DFT results

When the Sn/β-Ga$_{2}$O$_{3}$(100) interface is calculated with r2SCAN, the interfacial energy is 1.03 J m⁻².
We ran r2SCAN+rVV10 on a tetragonal HgCdTe$_{2}$(100) [zincblende (110)]/tetragonal Ba$_{2}$ZrS$_{4}$(001) stack and found that its interface separation energy is 0.32 J m⁻², its minimum atom–atom distance between film and substrate is 2.59 Å and its interfacial dipole energy is 1.15 eV.
We ran r2SCAN with HSE06's opening on amorphous SiO$_{2}$/largely crystalline HfO$_{2}$ with an oxide layer whose cations are 75% Pm and 25% W (remark: a learned potential made the glass; 4f levels left out) and found that its computed slab band-gap energy is 4.321 eV.
When a cubic LaZn(110)/tetragonal FeGa$_{3}$(101) stack is calculated with r2SCAN+rVV10, the minimum atom–atom distance between film and substrate is 2.38 Å and the interfacial dipole energy is -1.49 eV.
We ran r2SCAN+rVV10 with HSE06 band edges on F-43m InP(110) on F-43m LiAlGe(110) and found that its barrier height for holes going from InP to LiAlGe is -1.28 eV and its barrier height for electrons going from LiAlGe to InP is -0.22 eV.
We ran r2SCAN on amorphous Hf0.9Y0.1O1.19N0.51 on 4H-SiC (remark: a learned potential made the glass) and found that its density of the insulating layer is 9.063 g cm⁻³ and its ε$_{inf}$ (insulator) is 5.039.
When the AuGa/CdSe(000$\bar{1}$) interface is calculated with r2SCAN, the interfacial energy is 0.38 J m⁻².
When Bi in place of Si at the interface of MoSi2(001) on Si(110) (1.59×10¹⁴ per cm²) is calculated with r2SCAN (remark: an idealized interface; this method failed its lab check), the Δφ$_{Bn}$, doped minus clean interface is -0.23 eV.
We ran r2SCAN with hybrid band edges on amorphous La0.6Y0.4O1.5 on GaN (remark: a learned potential made the glass) and found that its hole barrier height is 0.272 eV.
We ran r2SCAN on CaIr in contact with a-Al$_{2}$O$_{3}$ (remark: a learned potential made the glass) and found that its work function of the metal surface exposed by separating the interface is 2.653 eV and its unrelaxed work of adhesion is 2.095 J m⁻².
When the TiAl$_{3}$/InGaP$_{2}$(110) interface is calculated with r2SCAN with HSE06 band edges (remark: this method failed its lab check), the E$_{c}$ − E$_{F}$ at the interface is 0.60 eV and the E$_{F}$ − E$_{v}$ at the interface is 1.14 eV.
When the a-La$_{0.6}$Zr$_{0.4}$O$_{1.7}$/AlGaAs$_{2}$ interface is calculated with r2SCAN (remark: a learned potential made the glass; this method failed its lab check), the density of the insulating layer is 5.717 g cm⁻³ and the ε$_{inf}$ (insulator) is 4.247.